Computed values

Calculations on a sheet of C3NH5Br with DFT-HSE06 yield an ionization potential (IP) of 7.40 eV.
Calculations on KAt (space group F-43m) with MS-B86bl yield a formation energy per atom of -1.51 eV/atom.
With PET-MAD-S 1.6 (machine-learned potential), we obtain for NbTa$_{3}$C$_{2}$ (space group No. 12) (remark: without LO-TO splitting) a highest optical phonon frequency at Γ of 674 cm^-1.
Calculations on Ca$_{2}$MnSbO$_{6}$ (space group No. 12) ([001]–[010] shear strain: +2.4%) with DFT-HSE06 (remark: not the ground state) yield a calculated E$_{g}$ of 2.57 eV.
With MN12-SX, we obtain for C$_{5}$As$_{4}$ (space group No. 161) (pressurized to 6 GPa) a calculated E$_{g}$ of 0.00 eV.
With DFT (LDA), we obtain for CuSnSb (space group No. 216) a modulus of rigidity (Hill average) of 15.44 GPa, a Young's modulus E in the Hill approximation of 43.53 GPa, a stiffness matrix element C11 of 139.2 GPa, a stiffness matrix element C12 of 50.93 GPa, a stiffness matrix element C44 of 6.23 GPa and a Poisson's ratio ν$_{H}$ in the Hill approximation of 0.410.
With rMS-RPBEl, we obtain for InSc$_{3}$N$_{3}$Sb (space group No. 156) a density of states within about 0.2 eV of the Fermi energy of 0.289 states/eV per atom.
With DFT (LDA), we obtain for IrSb (space group F-43m) an average volume per atom of 24.2 Å³/atom.
With DFT-r2SCAN, we obtain for Hf$_{2}$FeN (space group No. 194) an average volume per atom of 14.5 Å³/atom.
With rev-vdW-DF2, we obtain for FeV$_{2}$S$_{6}$ (space group No. 12) ([010] axis strained uniaxially by +2%) a density of states within about 0.2 eV of the Fermi energy of 0.398 states/eV per atom, an E$_{strained}$ − E$_{unstrained}$ of 3.119 meV/atom and a uniaxial stress (+ tensile, − compressive) of 2.749 GPa.
With HISS+SOC, we obtain for C$_{24}$H$_{15}$AsF$_{6}$O$_{8}$S$_{8}$ (space group No. 2) a calculated E$_{g}$ of 0.23 eV.
Calculations on CdZnGe$_{2}$As$_{4}$ (space group No. 82) with DFT-HSE06 yield a calculated E$_{g}$ of 0.72 eV.